{"formula": "MgO", "case": "germanium replacing magnesium (Ge_{Mg}), charge q = 0, n_def = 1×10²⁰ cm⁻³", "xc": "PBEsol (partly with r²SCAN force constants) + T-matrix and Boltzmann transport", "remark": "the same calculation in r2SCAN missed its lab check", "mean phonon-defect scattering rate at 2 THz (force-constant perturbation only) [ns⁻¹]": 0.14, "mean phonon-defect scattering rate at 3 THz (force-constant perturbation only) [ns⁻¹]": 0.75, "mean phonon-defect scattering rate at 4 THz (force-constant perturbation only) [ns⁻¹]": 2.7, "mean phonon-defect scattering rate at 6 THz (force-constant perturbation only) [ns⁻¹]": 30, "mean phonon-defect scattering rate at 8 THz (force-constant perturbation only) [ns⁻¹]": 100, "mean phonon-defect scattering rate at 12 THz (force-constant perturbation only) [ns⁻¹]": 120}
{"formula": "elementary step N₂* → 2N* on Ru(0001) with a F precoverage of 11.8 × 10¹⁴ atoms/cm²", "case": "surface cell area 1.02 nm²", "xc": "harmonic transition-state theory on rev-vdW-DF2", "remark": "this method missed its lab check on clean surfaces' barriers", "log10 of the forward rate constant in s⁻¹ at 200 °C": -24.2, "log10 of the forward rate constant in s⁻¹ at 300 °C": -17.9, "log10 of the forward rate constant in s⁻¹ at 400 °C": -13.5, "log10 of the site-normalized backward rate constant in s⁻¹ at unit coverages, 300 °C": -16.7, "log10 of the reactive sticking coefficient at 300 °C, neglecting site blocking by the layer": -30.3}
{"formula": "α-Al2O3", "sg": "R-3c", "case": "As on O's site, in its lowest form at each charge", "xc": "DD-r²SCAN", "remark": "not checked against measurements", "trace of the relaxation volume tensor for q = -1, EF at the VBM [Å^3]": 22.2, "relaxation volume for q = -1, EF at the CBM [Å^3]": 14.2, "biaxial strain coefficient of the formation energy ((001) plane, tensile strain positive) in charge state -1, Fermi energy at the valence-band maximum [meV/%]": -712, "dE_f/dε for uniaxial stress ∥ [100] (ε > 0 in tension, q = -1, EF = E_VBM, min. over orientations) [meV/%]": -257, "maximum strain derivative of the defect formation energy over orientations, uniaxial tension along [100], charge state -1, Fermi level at the VBM [meV/%]": -240}
{"formula": "beta-Si₃N₄", "sg": "P6₃/m", "case": "hydrogen in an interstitial position complexed with a nitrogen vacancy (Hᵢ–V_{N}), charge -3, spin 1/2, on the N site with 3 Si at a mean 1.74 Å, about Cs symmetry, nucleus: N with 3 Si at 1.68 to 2.06 Å, 2.06 Å from the atom with the most spin", "xc": "HSE06", "atomic p spin population ρp (PAW sphere) [electrons]": 0.026}
{"formula": "ring-opening step cyclo[CCHCHCHCH]* -> CHCHCHCHC* on the Co(0001) surface", "xc": "rev-vdW-DF2", "length of the breaking C-C bond at the TS [Å]": 1.86, "imaginary frequency of the transition state (magnitude, rigid slab) [cm^-1]": 365, "Bader charge on the adsorbate in the transition state (net) [e]": -0.85, "ZPE(TS) − ZPE(reactant state) [eV]": -0.04}
{"formula": "the gas-phase dissociative electron attachment e⁻ + MoO2Cl(NH2) → MoO2(NH2)⁻ + Cl", "xc": "B2GP-PLYP-D3(BJ)//ωB97X-D3(BJ)", "remark": "not checked against measurements", "0 K thermochemical limit for the reaction [eV]": 2.89}
{"formula": "amorphous SiO2 of low density", "case": "one Ar atom, at one cell's lowest site, centred 3.37 Å from the nearest atom of the undisturbed glass, closest contact Ar to O 3.38 Å", "xc": "r²SCAN+rVV10", "remark": "not checked against measurements; the glass is a bond-switching model", "solution energy (relative to the free gas, negative if bound) [eV]": -0.21, "zero-point vibrational energy (ZPVE) correction to the solution energy [eV]": 0.01}
{"formula": "clean Al0.25Ga0.75N(10-10)", "case": "reaction NH3(g) → NH2* + H* (dissociative adsorption; NH2 goes to the Ga atom and H to the N atom) at two bonded surface atoms (bare Ga and bare N), 1.29 nm² cell", "xc": "rev-vdW-DF2//r²SCAN+rVV10", "remark": "not checked against measurements; one random arrangement of the alloy; the adsorbed state is at another site", "reactant adsorption energy (negative if bound) [eV]": -1.87}
{"formula": "a-InGaZnO₄ (low density, 5.24 g/cc)", "case": "Ga atom (bonded to 4 O; 2.60 Å from the defect) at an O vacancy (charge +2; the missing O was bonded to 2 Ga and 2 Zn; nearest metals Zn at 1.8 Å, Zn at 2.5 Å, Ga at 2.5 Å, Ga at 2.6 Å and Zn at 3.5 Å)", "xc": "LAK on r²SCAN geometries", "remark": "such values missed their lab check; a learned potential made the glass; includes a lasting rearrangement of the glass", "C_Q (e²qQ/h) of ⁷¹Ga [MHz]": -11.3}
{"formula": "SiHI adsorbed on Si-terminated ZrSi2(021) (axes c < a < b)", "xc": "rev-vdW-DF2", "net atoms-in-molecules (AIM) charge of the adsorbate [e]": -0.13, "adsorption-induced work function shift Δφ for a surface area of 0.92 nm² per adsorbate [eV]": -0.03, "upper end of the adsorbate's harmonic vibrational spectrum [cm^-1]": 2088}
{"formula": "GaN", "sg": "P63mc", "case": "slip by 1/3[1-100] on (0001), in the glide set, under 3% tensile strain along the plane's normal, counting the work against that constant stress", "xc": "r2SCAN", "length of the slip vector, b [Å]": 1.838}
{"formula": "gas-phase dissociative ionization e⁻ + HfMeF3 → HfMeF2⁺ + F + 2 e⁻", "xc": "PBE0-D3(BJ)//ωB97X-D3(BJ)", "remark": "not checked against measurements", "0 K thermochemical limit for the reaction [eV]": 14.24}